Relaxed structures from a DFT study of a single Cu adatom on two layers of pseudomorphic Cu on Mo(110)

They can include metastable forms and reference structures, such as a clean host or a free molecule. Learned potentials proposed many of the starting structures, and made any amorphous part.

A clean slab (Cu32Mo48), relaxed in r2SCAN+rVV10 with the first 32 atoms held:
80
Lattice="10.8887 0 0 -3.6296 10.266 0 0 0 24.4" pbc="T T F"
Mo 0 0 2
Mo 2.722 0 2
Mo 5.444 0 2
Mo 8.166 0 2
Mo -0.907 2.567 2
Mo 1.815 2.567 2
Mo 4.537 2.567 2
Mo 7.259 2.567 2
Mo -1.815 5.133 2
Mo 0.907 5.133 2
Mo 3.63 5.133 2
Mo 6.352 5.133 2
Mo -2.722 7.7 2
Mo 0 7.7 2
Mo 2.722 7.7 2
Mo 5.444 7.7 2
Mo 0.907 1.283 4.223
Mo 3.63 1.283 4.223
Mo 6.352 1.283 4.223
Mo 9.074 1.283 4.223
Mo 0 3.85 4.223
Mo 2.722 3.85 4.223
Mo 5.444 3.85 4.223
Mo 8.166 3.85 4.223
Mo -0.907 6.416 4.223
Mo 1.815 6.416 4.223
Mo 4.537 6.416 4.223
Mo 7.259 6.416 4.223
Mo -1.815 8.983 4.223
Mo 0.907 8.983 4.223
Mo 3.63 8.983 4.223
Mo 6.352 8.983 4.223
Mo -0.897 2.582 6.442
Mo 1.825 2.582 6.442
Mo 4.547 2.582 6.442
Mo 7.269 2.582 6.442
Mo 0.892 5.123 6.388
Mo 3.614 5.123 6.388
Mo 6.336 5.123 6.388
Mo 9.058 5.123 6.388
Mo -2.712 7.715 6.442
Mo 0.01 7.715 6.442
Mo 2.732 7.715 6.442
Mo 5.455 7.715 6.442
Mo -0.923 10.256 6.388
Mo 1.799 10.256 6.388
Mo 4.521 10.256 6.388
Mo 7.243 10.256 6.388
Cu 0.837 1.241 8.412
Cu 3.56 1.241 8.412
Cu 6.282 1.241 8.412
Cu 9.004 1.241 8.412
Cu -0.977 6.374 8.412
Cu 1.745 6.374 8.412
Cu 4.467 6.374 8.412
Cu 7.189 6.374 8.412
Cu 0.215 3.814 8.541
Cu 2.937 3.814 8.541
Cu 5.66 3.814 8.541
Cu 8.382 3.814 8.541
Cu -1.599 8.947 8.541
Cu 1.123 8.947 8.541
Cu 3.845 8.947 8.541
Cu 6.567 8.947 8.541
Cu -0.659 2.24 10.184
Cu 2.063 2.24 10.184
Cu 4.786 2.24 10.184
Cu 7.508 2.24 10.184
Cu -2.473 7.373 10.184
Cu 0.249 7.373 10.184
Cu 2.971 7.373 10.184
Cu 5.693 7.373 10.184
Cu -1.198 4.937 10.278
Cu 1.524 4.937 10.278
Cu 4.247 4.937 10.278
Cu 6.969 4.937 10.278
Cu -3.013 10.07 10.278
Cu -0.29 10.07 10.278
Cu 2.432 10.07 10.278
Cu 5.154 10.07 10.278

A clean slab (Cu32Mo48), relaxed in PBEsol with the first 32 atoms held:
80
Lattice="10.8412 0 0 -3.6138 10.2212 0 0 0 24.2936" pbc="T T F"
Mo 0 0 1.991
Mo 2.71 0 1.991
Mo 5.421 0 1.991
Mo 8.131 0 1.991
Mo -0.903 2.555 1.991
Mo 1.807 2.555 1.991
Mo 4.517 2.555 1.991
Mo 7.228 2.555 1.991
Mo -1.807 5.111 1.991
Mo 0.903 5.111 1.991
Mo 3.614 5.111 1.991
Mo 6.324 5.111 1.991
Mo -2.71 7.666 1.991
Mo 0 7.666 1.991
Mo 2.71 7.666 1.991
Mo 5.421 7.666 1.991
Mo 0.903 1.278 4.204
Mo 3.614 1.278 4.204
Mo 6.324 1.278 4.204
Mo 9.034 1.278 4.204
Mo 0 3.833 4.204
Mo 2.71 3.833 4.204
Mo 5.421 3.833 4.204
Mo 8.131 3.833 4.204
Mo -0.903 6.388 4.204
Mo 1.807 6.388 4.204
Mo 4.517 6.388 4.204
Mo 7.228 6.388 4.204
Mo -1.807 8.944 4.204
Mo 0.903 8.944 4.204
Mo 3.614 8.944 4.204
Mo 6.324 8.944 4.204
Mo 0.873 5.102 6.346
Mo 3.583 5.102 6.346
Mo 6.293 5.102 6.346
Mo 9.004 5.102 6.346
Mo -0.934 10.213 6.346
Mo 1.776 10.213 6.346
Mo 4.486 10.213 6.346
Mo 7.197 10.213 6.346
Mo -0.882 2.575 6.425
Mo 1.828 2.575 6.425
Mo 4.538 2.575 6.425
Mo 7.249 2.575 6.425
Mo -2.689 7.685 6.425
Mo 0.021 7.685 6.425
Mo 2.732 7.685 6.425
Mo 5.442 7.685 6.425
Cu 0.839 1.197 8.368
Cu 3.55 1.197 8.368
Cu 6.26 1.197 8.368
Cu 8.97 1.197 8.368
Cu -0.968 6.308 8.368
Cu 1.743 6.308 8.368
Cu 4.453 6.308 8.368
Cu 7.163 6.308 8.368
Cu 0.346 3.77 8.53
Cu 3.057 3.77 8.53
Cu 5.767 3.77 8.53
Cu 8.477 3.77 8.53
Cu -1.461 8.88 8.53
Cu 1.25 8.88 8.53
Cu 3.96 8.88 8.53
Cu 6.67 8.88 8.53
Cu -0.628 2.201 10.141
Cu 2.082 2.201 10.141
Cu 4.792 2.201 10.141
Cu 7.502 2.201 10.141
Cu -2.435 7.311 10.141
Cu 0.275 7.311 10.141
Cu 2.985 7.311 10.141
Cu 5.695 7.311 10.141
Cu -1.039 4.904 10.27
Cu 1.671 4.904 10.27
Cu 4.381 4.904 10.27
Cu 7.092 4.904 10.27
Cu -2.846 10.014 10.27
Cu -0.136 10.014 10.27
Cu 2.574 10.014 10.27
Cu 5.285 10.014 10.27

A clean slab (Cu32Mo48), relaxed in RPBE with the first 32 atoms held:
80
Lattice="10.9981 0 0 -3.666 10.3691 0 0 0 24.6452" pbc="T T F"
Mo 0 0 2.02
Mo 2.75 0 2.02
Mo 5.499 0 2.02
Mo 8.249 0 2.02
Mo -0.916 2.592 2.02
Mo 1.833 2.592 2.02
Mo 4.583 2.592 2.02
Mo 7.332 2.592 2.02
Mo -1.833 5.185 2.02
Mo 0.917 5.185 2.02
Mo 3.666 5.185 2.02
Mo 6.416 5.185 2.02
Mo -2.749 7.777 2.02
Mo 0 7.777 2.02
Mo 2.749 7.777 2.02
Mo 5.499 7.777 2.02
Mo 0.916 1.296 4.265
Mo 3.666 1.296 4.265
Mo 6.416 1.296 4.265
Mo 9.165 1.296 4.265
Mo 0 3.889 4.265
Mo 2.75 3.889 4.265
Mo 5.499 3.889 4.265
Mo 8.249 3.889 4.265
Mo -0.916 6.481 4.265
Mo 1.833 6.481 4.265
Mo 4.583 6.481 4.265
Mo 7.332 6.481 4.265
Mo -1.833 9.073 4.265
Mo 0.916 9.073 4.265
Mo 3.666 9.073 4.265
Mo 6.416 9.073 4.265
Mo 0.896 5.179 6.448
Mo 3.646 5.179 6.448
Mo 6.395 5.179 6.448
Mo 9.145 5.179 6.448
Mo -0.937 10.364 6.448
Mo 1.813 10.364 6.448
Mo 4.562 10.364 6.448
Mo 7.312 10.364 6.448
Mo -0.907 2.607 6.5
Mo 1.843 2.607 6.5
Mo 4.592 2.607 6.5
Mo 7.342 2.607 6.5
Mo -2.74 7.792 6.5
Mo 0.01 7.792 6.5
Mo 2.759 7.792 6.5
Mo 5.509 7.792 6.5
Cu 0.9 1.222 8.538
Cu 3.649 1.222 8.538
Cu 6.399 1.222 8.538
Cu 9.148 1.222 8.538
Cu -0.933 6.407 8.538
Cu 1.816 6.407 8.538
Cu 4.566 6.407 8.538
Cu 7.315 6.407 8.538
Cu 0.236 3.832 8.654
Cu 2.985 3.832 8.654
Cu 5.735 3.832 8.654
Cu 8.485 3.832 8.654
Cu -1.597 9.016 8.654
Cu 1.152 9.016 8.654
Cu 3.902 9.016 8.654
Cu 6.651 9.016 8.654
Cu -0.611 2.23 10.415
Cu 2.139 2.23 10.415
Cu 4.888 2.23 10.415
Cu 7.638 2.23 10.415
Cu -2.444 7.415 10.415
Cu 0.306 7.415 10.415
Cu 3.055 7.415 10.415
Cu 5.804 7.415 10.415
Cu -1.193 4.955 10.503
Cu 1.557 4.955 10.503
Cu 4.306 4.955 10.503
Cu 7.056 4.955 10.503
Cu -3.026 10.139 10.503
Cu -0.276 10.139 10.503
Cu 2.473 10.139 10.503
Cu 5.223 10.139 10.503
